First-principles data

When the reaction N-H* + RuCpEt(CO)2 → N-RuEt(CO)2* + CpH (RuCpEt(CO)2 = dicarbonyl(cyclopentadienyl)(ethyl)ruthenium) at a full inhibitor layer of acetic acid (bound by AcOH + NH2* → C2H3O2* + NH3; 4.3 per nm²), less one molecule per cell, on a-Si3N4 with 4.3 NH2/nm² and 4.3 NH/nm² (A = 1.16 nm², P = 10 Pa) is calculated with transition-state theory on optB88-vdW//r2SCAN+rVV10 (remark: not checked against measurements; its edge-sharing tetrahedra may be unusually reactive; one patch of a glass that a learned potential made; the slab has a lower form; with estimated vibrations), the common logarithm of the forward reaction rate coefficient (per second, from the adsorbed state) at 250 °C is -9.5.